Task: estimate the DD-PBE0 on HSE06 geometries result for a Be–vacancy defect pair (Be<sub>Ga</sub>–V<sub>As</sub>) in ZB GaAs (charge +1, spin 1/2, about Cs symmetry, nucleus: As with 4 Ga at 2.45 to 2.47 Å, 2.45 Å from the atom with the most spin) (remark: this charge is never the stable one; the isotropic part lacks core polarization).
Answer: ⁷⁵As isotropic hfcc 32.7 MHz and ⁷⁵As anisotropic HFCC (A∥ − A<sub>iso</sub>)/2 15.0 MHz